First-principles data

| formula | symmetry | case | theory | remark | defect concentration for a 10% reduction in lattice thermal conductivity at room temperature [cm⁻³] | defect concentration for a 50% reduction in lattice thermal conductivity at room temperature [cm⁻³] |
|---|---|---|---|---|---|---|
| 3C-silicon carbide | F-43m, no. 216 | titanium-for-carbon substitution (Ti_C), charge +2, Ti relaxed off the site, like an interstitial beside a vacancy, no free-carrier scattering | PBEsol (partly with r²SCAN force constants) + T-matrix and Boltzmann transport | the same calculation in r2SCAN missed its lab check on dopants that give free carriers; the defect's scattering is probably a little low; may not be converged in the phonon mesh; from a small supercell, whose images affect the defect strongly | 2.2e+18 | 3.6e+19 |